DFT results

Ca2AuO2Cl (R-3m) (start: r²SCAN) was studied in G0W0 from r2SCAN, where its min. Eg^dir (G0W0, r2SCAN start) equals 4.91 eV and its r2SCAN-based G0W0 direct–fundamental gap difference equals 0.02 eV. orthorhombic Cr3Au2Si6 (Immm) was studied in r²SCAN, where its density equals 8.17 g/cc, its crystal binding energy relative to isolated atoms equals 4.21 eV/atom and its DOS at EF equals 0.301 per eV per atom. monoclinic Pt2SbTe3 (C2/m) was studied in r²SCAN, where its shear modulus equals 28 GPa and its E equals 71 GPa. Within r2SCAN+U, orthorhombic ordered W0.5Mo0.5O3 (Pnma) is found to have an E_f of -2.02 eV/atom. Within r2SCANh, cubic Hf3N4 (I-43d) is found to have an E_f of -1.81 eV/atom. Within r²SCAN, the point defect He_i in monoclinic NiIrP6 (C2/m) is found to have a binding energy of a single interstitial He atom of -0.14 eV, an effective volume of one added helium atom of 0.7 Å3 and a change in total magnetization of the cell upon insertion of one He atom of 0.04 μ_B. Within r²SCAN, a dilute Al impurity in trigonal Ta2N (P-31m) is found to have a Ta-site substitutional solution enthalpy of Al of 1.01 eV, a solution energy of Al on the Ta site at saturation of 1.74 eV, an Al_Ta defect relaxation volume ΔV_rel of -2.0 Å3 and a binding energy between a vacancy and substitutional aluminum on the tantalum site of 0.67 eV. Within r2SCANh, monoclinic BiCu24As7SeS31 (Cm) is found to have a net spin moment of 0.00 μB per atom. Within GGA-PBEsol, monoclinic Y2GaSn (P2_1/m) is found to have a density of 6.12 g/cc, an E_hull (compound itself excluded from the hull) of 0 meV/atom and a DOS at EF of 0.71 per eV per atom. ZrTiCo4 (F-43m) was studied in r²SCAN, where its E_f equals -0.22 eV/atom. orthorhombic LiYGe (Pnma) was studied in HSE, where its calculated VBM–CBM gap equals 0.00 eV. Within r²SCAN, the (001) surface of TlCo2PtO6 (Cmcm) is found to have an E_surf of 0.20 J/m^2.